ωB97M-V//ωB97X-D3(BJ) run on gaseous Ni(NMe2)2, name: bis(dimethylamido)nickel (remark: the singlet is spin-contaminated, so the true gap may differ much; a ground state's spin is unsure) finished: ΔE_elec(singlet − triplet) = 0.15 eV
r2SCAN-D4//ωB97X-D3(BJ) run on gaseous RhCp(thf), name: (cyclopentadienyl)(tetrahydrofuran)rhodium (remark: the singlet is spin-contaminated, so the true gap is probably about twice this) finished: ΔE_elec(singlet − triplet) = 0.25 eV
r2SCAN-D4//ωB97X-D3(BJ) run on gaseous RhCp(NMe3), name: (cyclopentadienyl)(trimethylamine)rhodium finished: ΔE_elec(singlet − triplet) = 0.28 eV
ωB97M-V//ωB97X-D3(BJ) run on gaseous Mo(NtBu)H2, name: (tert-butylimido)dihydridomolybdenum (remark: the singlet is spin-contaminated, so the true gap is probably about twice this) finished: ΔE_elec(singlet − triplet) = 0.37 eV